Calculated properties

We ran MS-PBEl on Al5PSb4 in Imm2 and found that its conduction-band effective mass is 0.40 m_e.

We ran DFT-HSE06 on Al3Cu2Ni in Cmmm and found that its density of states N(E) averaged over approximately E_F ± 0.2 eV is 0.167 states/eV per atom.

We ran r2SCAN+D3(BJ) on ZrSHCl in R3m and found that its V/N is 17 Å³ per atom.

We ran DFT-r2SCAN on antifluorite dicalcium stannide (+2% [001] uniaxial strain) and found that its V/N is 36 Å³ per atom.